{"formula": "O_i point defect near the interface of a-Al2O3 on a-InGaZnO4", "case": "d = 5.0 Å from interface 2 into a-Al2O3, bonding: 1 O (q = +2), 3 Al (q = -2), EF = VBM of a-InGaZnO4, reference: molecular O2", "xc": "HSE06", "remark": "one site in one model; not converged with the cell's size; its depth differs with its charge; not checked against measurements", "E^f (q = +2) [eV]": -1.07, "E^f (q = -1) [eV]": 3.18}